Calculated properties

We ran PET-OMat-S (machine-learned potential) on Ta3Ni in Pm-3n, cubic (at the lattice parameters of Ta3Ru) and found that its bulk elastic modulus is 158 GPa.
When Ag4SnBi in F-43m, cubic is calculated with r2SCAN meta-GGA, the bulk elastic modulus is 76 GPa.
We ran PET-OMat-S (machine-learned potential) on NiPtAl12 in P-1, triclinic and found that its bulk elastic modulus is 94 GPa.
We ran DFT (PBEsol) on Ir2Rh4Al3Sn3 in Pmmm and found that its bulk elastic modulus is 192 GPa.
We ran PET-OMat-S (machine-learned potential) on Y8C2BiPb3 in Amm2, orthorhombic and found that its bulk elastic modulus is 64 GPa.
When AuCuSnTe3 in P21/m is calculated with PET-OMAD-S (machine-learned potential), the bulk elastic modulus is 47 GPa.
We ran SevenNet-0 (machine-learned potential) on NbMoIr2Co4 in Amm2 and found that its bulk elastic modulus is 224 GPa.
We ran PET-OMat-S (machine-learned potential) on W2Mo2CrC5 in Amm2 and found that its bulk elastic modulus is 352 GPa.
We ran PET-OMAD-S (machine-learned potential) on Ba2CdAs2 in Ibam, orthorhombic and found that its bulk elastic modulus is 39 GPa.
When YPd5Al4 in P4/mmm, tetragonal (at the lattice parameters of ScPd5Al4) is calculated with r2SCAN meta-GGA, the bulk elastic modulus is 174 GPa.
When Mn2N in P63/mmc, hexagonal is calculated with PET-OMat-S (machine-learned potential), the bulk elastic modulus is 348 GPa.
We ran PET-OMat-S (machine-learned potential) on CoFe7B4 in Amm2, orthorhombic and found that its bulk elastic modulus is 232 GPa.
We ran PET-OMat-S (machine-learned potential) on Ta6PdGa in Pm-3, cubic and found that its bulk elastic modulus is 178 GPa.
We ran DFT (PBEsol) on TaZrSe2 in P63/mmc, hexagonal and found that its bulk elastic modulus is 103 GPa.
When HgIn2O4 in Fd-3m, cubic is calculated with r2SCAN meta-GGA, the bulk elastic modulus is 141 GPa.
When Mn2IrCo2PtAl2 in P-4m2, tetragonal is calculated with DFT (PBEsol), the bulk elastic modulus is 217 GPa.
We ran DFT (PBEsol) on Mg4Zn2S3Te3 in P3m1, trigonal (at the lattice parameters of Cd4Zn2S3Te3) and found that its bulk elastic modulus is 41 GPa.
When Ni5Cu7 in P3m1, trigonal is calculated with EAM (force field), the bulk elastic modulus is 154 GPa.
We ran PET-OMat-S (machine-learned potential) on FeNi9Pd2 in P4/mmm, tetragonal and found that its bulk elastic modulus is 188 GPa.
When ordered LaNiSn0.5Si0.5As in P4mm, tetragonal is calculated with HSE06 hybrid DFT, the bulk elastic modulus is 77 GPa.
When ordered Zr1.5Ti0.5CGe in P3m1, trigonal is calculated with r2SCAN meta-GGA, the bulk elastic modulus is 153 GPa.
When InAl4N4As in I-4, tetragonal is calculated with PET-OMAD-S+D3(BJ) (machine-learned potential), the bulk elastic modulus is 154 GPa.
When CuBi3O6 in P2/m, monoclinic is calculated with MACE-MPA-0 (machine-learned potential), the bulk elastic modulus is 82 GPa.
We ran PET-MAD-S 1.6 (machine-learned potential) on ScTiRuIn in P4mm, tetragonal and found that its bulk elastic modulus is 89 GPa.